DFT results

Q: What does PBEsol give for ZrCu (P4/nmm)?
A: The ρ is 7.631 g/cm3, the mean NN distance is 2.682 Å, the lattice parameter along the a axis is 3.256 Å, the unit cell dimension c is 6.355 Å and the average distance from the Cu site to its 14 nearest neighbors is 2.921 Å.
Experiment gives ZrCu (amorphous) a density of 7.3 g/cm³ (melt-spun metallic glass ribbon).